Formula & System & Functional & Remark & Result \\
\hline
short-circuited Ru(0001)/Hf$_{0.5}$Zr$_{0.5}$O$_{2}$(111)/Ru(0001) capacitor with a polar Pca2_1 film & 6 cation planes thick, ordered alloy, hcp Ru strained to fit the film, abrupt single-domain model, polarization counted from cubic fluorite, polarized from bottom to top, with one O vacancy just above cation plane 5 from the bottom (by its place in the cubic fluorite), on a site that is threefold in the bulk, one per 45 Å², neutral cell & PBEsol on r²SCAN+rVV10 geometries & not checked against measurements & formation energy of a vacancy with respect to O$_{2}$ at 0 K, without correction 5.09 eV \\
short-circuited Mo(110)/Hf$_{0.5}$Zr$_{0.5}$O$_{2}$(001)/Mo(110) capacitor with a polar Pca2_1 film & 8 cation planes thick, ordered alloy, bcc Mo strained to fit the film, abrupt single-domain model, polarization counted from cubic fluorite, polarized from bottom to top, with one O vacancy between cation planes 1 and 2 from the bottom, on a site that is fourfold in the bulk, one per 79 Å², neutral cell & r²SCAN+rVV10 & not checked against measurements; the defect is spread over several sites & formation energy of a vacancy with respect to O$_{2}$ at 0 K, without correction 6.02 eV; electron donation from the defect to the bottom electrode (BE) atoms by Bader partitioning 0.56; net electrons gained by the top electrode's host atoms from the defect (QTAIM) 0.05 \\
short-circuited Rh(110)/Hf$_{0.5}$Zr$_{0.5}$O$_{2}$(001)/Rh(110) capacitor with a polar Pca2_1 film & 8 cation planes thick, ordered alloy, fcc Rh strained to fit the film, abrupt single-domain model, polarization counted from cubic fluorite, polarized from bottom to top, with one O vacancy in the outermost layer at the bottom interface, one per 79 Å², neutral cell & RPBE on r²SCAN+rVV10 geometries & not checked against measurements & formation energy of a vacancy with respect to O$_{2}$ at 0 K, without correction 3.20 eV \\
short-circuited Ru(0001)/HfO$_{2}$(111)/Ru(0001) capacitor with a polar Pca2_1 film & 6 cation planes thick, hcp Ru strained to fit the film, abrupt single-domain model, polarization counted from cubic fluorite, polarized from bottom to top, with one O vacancy just above cation plane 1 from the bottom (by its place in the cubic fluorite), on a site that is fourfold in the bulk, one per 45 Å², neutral cell & r²SCAN+rVV10 & not checked against measurements & formation energy of a vacancy with respect to O$_{2}$ at 0 K, without correction 5.12 eV; electron donation from the defect to the bottom electrode (BE) atoms by Bader partitioning 0.83; net electrons gained by the top electrode's host atoms from the defect (QTAIM) 0.02 \\
orthorhombic (Pca2_1) Hf$_{0.5}$Zr$_{0.5}$O$_{2}$(001) ferroelectric capacitor with Ti-terminated TiN(111) electrodes at zero bias & 8 cation planes thick, ordered alloy, rock-salt TiN strained to fit the film, abrupt single-domain model, polarization counted from cubic fluorite, polarized from bottom to top, with one O vacancy between cation planes 5 and 6 from the bottom, on a site that is fourfold in the bulk, one per 79 Å², neutral cell & LDA on r²SCAN+rVV10 geometries & not checked against measurements; the film became distorted at an interface & formation energy of a vacancy with respect to O$_{2}$ at 0 K, without correction 6.51 eV \\